Simulation summary

Q: What does PBEsol give for zirconium monogermanide (ZrGe) (P6$_3$/mmc)?
A: The e-ph resistivity at 300 K (I ∥ ab) is 18.61 μΩ·cm, the c-axis resistivity due to electron-phonon scattering at 300 K is 12.84 μΩ·cm, the λ is 0.100 and the average distance an electron travels between collisions at 300 K is 28.12 nm.
In experiments on ZrGe (Pnma), the resistivity is 61.8 μΩ cm (298 K).

Task: estimate the mBEEF result for RbCa$_3$ZnPAs$_2$ (Pmm2).
Answer: calculated lowest direct bandgap 0.368 eV